Computed values

According to r2SCAN meta-GGA, Cl6Rb2SbTl (Fm-3m, cubic) has an E_form of -1.53 eV atom⁻¹.
According to DFT (PBE), BIrPt2Tm (P4mm, tetragonal) has an E_form of -0.76 eV atom⁻¹.
According to r2SCAN+rVV10, Rb2CeO3 (C2/m) has an E_form of -2.61 eV atom⁻¹.
According to r2SCAN meta-GGA, Be18Co2Mo3 (Fd-3m, cubic) has an E_form of -0.06 eV atom⁻¹.
According to r2SCAN+U, CoCrO5P (C2/c, monoclinic) has an E_form of -2.21 eV atom⁻¹.
According to r2SCANh, AgF6K2 (I4/mmm, tetragonal) has an E_form of -1.97 eV atom⁻¹.
According to r2SCAN meta-GGA, Pd2HgIn (Fm-3m) has an E_form of -0.40 eV atom⁻¹.
At the DFT (PBE) level, K4O3 (P4/mbm) shows an E_form of -1.01 eV atom⁻¹.
At the r2SCAN meta-GGA level, Ge2Nb2Zr (P4/mbm, tetragonal) shows an E_form of -0.63 eV atom⁻¹.
According to r2SCAN meta-GGA, O8RbS2Sc (P-3m1, trigonal) has an E_form of -2.21 eV atom⁻¹.
According to r2SCAN+rVV10, HoInS3 (R32, rhombohedral) has an E_form of -1.54 eV atom⁻¹.
At the r2SCAN meta-GGA level, Ba2BiLaO6 (P21/c, monoclinic) shows an E_form of -2.60 eV atom⁻¹.
At the r2SCAN+rVV10 level, BrTe2 (Cm, monoclinic) shows an E_form of -0.16 eV atom⁻¹. In the lab, BrTe2 (phase not stated) shows a formation enthalpy of -48.22 kJ/mol (298.15 K, e.m.f.).
According to r2SCAN+rVV10, O6ThV2 (I4/mmm, tetragonal) has an E_form of -2.99 eV atom⁻¹.
According to r2SCAN meta-GGA, Mn13Na10P12 (P-4m2, tetragonal) has an E_form of -0.68 eV atom⁻¹.
According to r2SCAN+rVV10, w-BN (P63mc) has an E_form of -1.37 eV atom⁻¹. In the lab, BN (P63mc) shows a formation enthalpy of -262 kJ/mol, or -1.36 eV/atom (w-BN (wurtzitic), 298 K, derived from measured w-BN to h-BN transformation enthalpy, differential scanning calorimetry).